First-principles data

When CrO(SeO4) [P-1, #2] is calculated with DFT (r2SCAN), the single-crystal elastic constant C45 is 20.4 GPa, the single-crystal elastic constant C46 is 17.1 GPa and the single-crystal elastic constant C56 is 14.2 GPa.
We ran DFT (r2SCAN) on Ba3SrMg2Te2O12 [R3m] and found that its single-crystal elastic constant C11 is 250 GPa, its single-crystal elastic constant C12 is 74.2 GPa, its single-crystal elastic constant C13 is 60.5 GPa, its single-crystal elastic constant C33 is 263 GPa, its single-crystal elastic constant C44 is 74.2 GPa and its single-crystal elastic constant C14 is -18.7 GPa.
We ran DFT (r2SCAN) on K2(H6TeO6)(SeO4) [C2/c] and found that its single-crystal elastic constant C44 is 19.1 GPa, its single-crystal elastic constant C55 is 20.5 GPa, its single-crystal elastic constant C66 is 6.2 GPa, its single-crystal elastic constant C15 is -3.3 GPa, its single-crystal elastic constant C25 is 6.9 GPa and its single-crystal elastic constant C35 is 4.1 GPa.
We ran DFT (r2SCAN) on Sc2RhZn [Pmma, #51] and found that its single-crystal elastic constant C44 is 60.4 GPa, its single-crystal elastic constant C55 is 35.7 GPa and its single-crystal elastic constant C66 is 66.0 GPa.
When Cs3Ag3Ta2S8 [C2, #5] is calculated with r2SCAN+rVV10, the single-crystal elastic constant C46 is -0.9 GPa.
We ran r2SCAN+U on MnNb4O12 [P1, #1] and found that its single-crystal elastic constant C44 is 47.3 GPa, its single-crystal elastic constant C55 is 50.0 GPa, its single-crystal elastic constant C66 is 65.5 GPa, its single-crystal elastic constant C14 is 7.5 GPa, its single-crystal elastic constant C15 is -1.0 GPa and its single-crystal elastic constant C16 is -0.1 GPa.
When Sr2Pt2Sn3 [C2/m, #12] is calculated with DFT (r2SCAN), the single-crystal elastic constant C46 is -3.8 GPa.
We ran DFT (r2SCAN) on Mn3TiSe6 [R3, #146] and found that its single-crystal elastic constant C15 is 1.7 GPa.